Simulation summary

Task: estimate the B3LYP-D4/C-PCM with 12 explicit outer waters result for aqueous [Si(C6H4O2)3]²⁻ (octahedral, singlet, ligand bound by 6 phenolic O; ligand, in any protonation state: catecholate).
Answer: mean bond length from Si to the ligand's phenolic O 1.793 Å, n$_{HB}$ donated to outer-shell waters 0.00 and number of hydrogen bonds donated to the solute by outer-shell water molecules 6